[LDA] Ti2ZnSn in P4/mmm, No. 123, Pb_Sn defect, 1 out of 8: DOS within ~0.4 eV of EF = 0.837 states/eV per atom
[HSE06] MgZrO3 in R-3, (0001) surface, 9.4 Å film: theoretical band-gap energy = 5.76 eV
[PBEsol] KFeO3 in R-3m, No. 166: DOS within ~0.4 eV of EF = 0.381 states/eV per atom
[v2-sregTM] GaAl5P2As4 in P3m1, neutral Al vacancy (site 4 of 5), 48-atom cell (remark: doubtful: the moment doesn't fit the electron count, so bands are partly filled on this k-mesh): net μ_spin per cell = 1.228 Bohr magnetons, maximum atom-resolved spin moment = 0.249 Bohr magnetons
[PBEsol] HfFe2Ni3 in Imm2, No. 44: ΔH_mix relative to HfFe5 (F-43m) and HfNi5 (F-43m) = 48.77 meV/atom, Poisson's ratio (Voigt–Reuss–Hill average) = 0.301, longitudinal sound velocity vl (polycrystalline) = 5.516 km/s, polycrystalline transverse sound velocity = 2.942 km/s, elastic Debye temperature θD = 424.7 K
[HSE06] Rh2In3(0001) surface in P-3m1, No. 164, 21.9 Å thin film (remark: doubtful: it includes the strain energy of another functional's geometry): surface energy per unit area = 0.97 J/m^2
[HSE12s] Sc2RuZn2(101) surface in I4/mmm, No. 139, 9.4 Å thin film: work function φ = 3.28 eV
[SOGGA11] LaRh2P2 in Cmme, No. 67, Y_La defect, 1 out of 6 (remark: doubtful: it includes the strain energy of another functional's geometry): energy of substitution = 0.10 eV
[HSE06] Sc2GaAlN4 in Pm, No. 6: theoretical largest Eg near the Fermi energy = 3.805 eV, theoretical HOMO-LUMO gap = 3.805 eV
[PBEsol] AuO in P21/c: V/N = 14.5 Å³/atom
[optPBE-vdW] BaAg2Ge2(100) surface in I4/mmm, No. 139, 6.8 Å thin film: work function φ = 3.84 eV
[DD-r²SCANH] tetragonal silicon disulfide in I-42d, No. 122, Rh_Si defect, 1 out of 8 (remark: doubtful: the run may have ended in a false, metastable or unconverged electronic or spin state): theoretical HOMO-LUMO gap = 0.000 eV
[HSE06] Pb3Ti2SnO9 in Pmm2, No. 25, V_O^0 defect (site 3 of 6), 30-atom supercell: theoretical largest Eg near the Fermi energy = 2.188 eV, theoretical HOMO-LUMO gap = 0.833 eV
[HSE06] HfZrAsP(11-20) surface in P-6m2, No. 187, 7.4 Å thin film: DOS within ~0.2 eV of EF = 0.439 states/eV per atom
[HSE06] NiCuSn6(10-10) surface in R-3, No. 148, 8.9 Å thin film: theoretical band-gap energy = 0.00 eV
[v2-sregTM] Ba2AgAuAs2(11-20) surface in P-6m2, No. 187, 6.8 Å thin film (remark: doubtful: the gap is so narrow that the bands may be crossed or inverted): theoretical band-gap energy = 0.08 eV